Simulation summary

Compound & Space group & Case & Method & Remark & Result \\
\hline
zinc-blende Si₀.₅Ge₀.₅ & F4̄3m & F interstitial defect (Fᵢ), an ordered alloy, charge -1, C3v symmetry, local vibrational mode: the highest of 3, mainly a stretch of Si-F, in a phonon gap & r2SCAN & the cell may be too small; may depend on the cell's size and k-points & kinetic energy distribution (KED) fraction for the F atom in the defect 0.31; squared amplitude of the normalized mass-weighted eigenvector on a Si atom 1.85 Å from the defect F 0.28; angle of the mode eigenvector to a ⟨111⟩ axis at the defect's fluorine atom 0 degrees \\
Ca₂Pd₂Cd & Immm & r2SCAN-relaxed structure, a < b < c & LAK & - & average Fermi velocity 7.85 ×10⁵ m/s \\
W segregant at the Σ3 (112)[11̄0] STGB in bcc Mo & - & 1 solute atom per 0.73 nm² & r2SCAN & only its sign was checked against measurements & Rice-Wang change in cleavage work per impurity atom (negative when embrittling), impurity at its minimum-energy site on either cleaved surface 0.00 eV; change in ideal work of separation per area, solute in its most stable free-surface site on either side 0.00 J/m² \\
AlF₂ adsorbed on the Al-terminated Al₃Ta(110) surface & - & - & r2SCAN+rVV10//rev-vdW-DF2 & the same calculation in rev-vdW-DF2 missed its lab check & formation energy, ΔE_form, using solid Al, HF gas and H₂ gas as references -3.81 eV \\